First-principles data

BaPdZnGe2 (space group I-4m2) by r²SCAN → compression modulus 69 GPa
Al$_5$Co$_2$PdTi$_2$ (space group No. 127) by r²SCAN → compression modulus 149 GPa
Al$_3$CoO$_6$ (space group No. 146) by r2SCAN+U → compression modulus 259 GPa
PdPtSe$_4$ (space group No. 10) by r2SCAN+rVV10 → compression modulus 57 GPa
BiIn$_2$NiS$_6$ (space group No. 11) by r2SCAN+rVV10 → compression modulus 40 GPa
Mn$_5$NaS$_8$ (space group No. 1) by r²SCAN → compression modulus 37 GPa
scheelite-type BaWO4 (space group I41/a) by r²SCAN → compression modulus 63 GPa [expt.: bulk modulus 57 GPa]
orthorhombic GeMnN$_2$ by r²SCAN → compression modulus 167 GPa
Sc2CuSn6 (space group Cmmm) by r²SCAN → compression modulus 70 GPa
Al$_5$AuCaPt (space group No. 44) by r²SCAN → compression modulus 96 GPa
La4Au (space group I4/m) by r²SCAN → compression modulus 28 GPa
C$_3$H$_8$N$_{10}$O$_4$ (space group No. 2) by r2SCAN+rVV10 → compression modulus 17 GPa
AgIr2O6 (space group P-31m) by r²SCAN → compression modulus 97 GPa
Bi$_2$FeHf$_2$Ni (space group No. 122) by r²SCAN → compression modulus 131 GPa
MgSb$_2$Te$_4$ (space group No. 166) by r2SCAN+rVV10 → compression modulus 33 GPa
AsHg$_3$ISe$_4$ (space group No. 186) by r2SCAN+rVV10 → compression modulus 28 GPa
Y3Rh9Sn3P2 (space group P-62m) by r²SCAN → compression modulus 168 GPa
SrFeF5 (space group P21/c) by r2SCAN+U → compression modulus 63 GPa
CuIrSr (space group No. 74) by r²SCAN → compression modulus 104 GPa
Be$_2$N$_3$P (space group No. 36) by r²SCAN → compression modulus 231 GPa
Ir$_9$RuW$_2$ (space group No. 123) by r²SCAN → compression modulus 353 GPa
Dy6Ni2Ga (space group Immm) by r²SCAN → compression modulus 62 GPa
GeNbO$_6$Sc (space group No. 102) by r²SCAN → compression modulus 217 GPa
CoGa$_2$Sm (space group No. 65) by r²SCAN → compression modulus 94 GPa